DFT results

formula  symmetry  method  VB1–VB2 splitting [eV]
tetragonal Ag5O4PTe  P4/nmm  r2SCAN meta-GGA  0.00
triclinic C30H30O4  P-1  r2SCAN+rVV10  0.10
triclinic C24H34N2O2Si2  P-1  r2SCAN+rVV10  0.10
orthorhombic BiO9RhSe3  P2_12_12_1  r2SCAN meta-GGA  0.00
monoclinic Ba2BiGaO  P2_1/m  r2SCAN+rVV10  0.74
Dy2CdGe4O12  P-1  r2SCAN meta-GGA  0.13
orthorhombic BaCuSSe2Sm  Cmcm  r2SCAN+rVV10  0.03
Fr2SnO3  Cmcm  r2SCAN meta-GGA  0.00
monoclinic Cl5CsIn4  C2/m  r2SCAN+rVV10  0.48
KBC4O8  Cmcm  r2SCAN meta-GGA  0.00
monoclinic Ba2Ge12O27Sr  C2  r2SCAN meta-GGA  0.00
monoclinic BaBr5CsZn  C2/c  r2SCAN+rVV10  0.00